DFT results

Task: estimate the GGA-PBEsol result for LaScGa2 (space group Fm-3m).
Answer: calculated VBM–CBM gap 0.0 eV

Task: estimate the r²SCAN result for monoclinic Ni5Ta (space group P2/m).
Answer: bulk modulus B 234 GPa

Q: What does HSE give for the (10-10) trigonal ScKSe2 surface (space group P-3m1) (film 13.6 angstroms in thickness)?
A: The calculated VBM–CBM gap is 2.6 eV.

Task: estimate the PBEsol+D3 result for the (001) high-temperature barium metasilicate surface (film 12.4 angstroms in thickness) (remark: doubtful: it includes the strain energy of another functional's geometry).
Answer: specific surface energy 0.7 J m-2